## ordered Sn0.125Ge0.25Si0.625 (space group P3m1), neutral vacancy on the Sn sublattice (V_Sn) (next to 3 Ge and 1 Si), 48-atom supercell
GFN1-xTB (tight binding) results
density of states within about 0.4 eV of the Fermi energy: 0.209 states/eV per atom

## Ti2TaNbAl10Hg2 (space group P4mm), middle pair
PBEsol results
density of states within about 0.4 eV of the Fermi energy: 0.540 states/eV per atom
energy change ΔE on forming the pair from isolated defects: -0.535 eV

## La2Au7Al3 (space group P2/m), Pb substituting for Al (Pb_Al) (next to 2 Al and 6 Au), sublattice concentration 1/6
vdW-DF-C09 results
density of states within about 0.4 eV of the Fermi energy: 0.437 states/eV per atom

## FePt2Ga (space group I4/mmm), neutral Ga on the Fe site (Ga_Fe), 32-atom supercell
r2SCAN results
density of states within about 0.4 eV of the Fermi energy: 0.415 states/eV per atom
spin polarization P close to the Fermi level: -50.17 %
net magnetic moment of the simulation cell (spin only): 24.01 μB
maximum atom-resolved spin moment: 3.182 μB

## Pt2ZnGa2 (space group P-3m1), Ag substituting for Pt (Ag_Pt), Ag doping level: 16.7%
HSE06 results
density of states within about 0.4 eV of the Fermi energy: 0.215 states/eV per atom

## Hf4Zr4C7N (space group Cm), neutral vacancy on the Hf sublattice (V_Hf) (site 3 of 4), 48-atom supercell
r2SCAN results
density of states within about 0.4 eV of the Fermi energy: 0.266 states/eV per atom

## ordered Hf1.5Zr0.5NbN3 (space group P-6m2), neutral Hf on the Zr site (Hf_Zr), 48-atom supercell
r2SCAN results
density of states within about 0.4 eV of the Fermi energy: 0.326 states/eV per atom

## SrPdMnGe2 (space group I-4m2)
PBEsol results
density of states within about 0.4 eV of the Fermi energy: 0.553 states/eV per atom
spin polarization P close to the Fermi level: 10.66 %
maximum atom-resolved spin moment: 3.151 μB